Compound	Symmetry	Theory	Theoretical band gap [eV]
Cu4Hg2SiGeS8	No. 6	hybrid DFT (HSE06)	1.47